* Ca2BiO2(AsO4) (No. 36), conduction electrons: r2SCAN + spin-orbit coupling thermoelectric power at 600 K and a carrier density of 1e+18 cm⁻³ -652 uV/K, thermoelectric power at 600 K and a carrier density of 1e+19 cm⁻³ -454 uV/K, thermoelectric power at 600 K and a carrier density of 1e+20 cm⁻³ -258 uV/K, thermoelectric power at 600 K and a carrier density of 1e+21 cm⁻³ -72 uV/K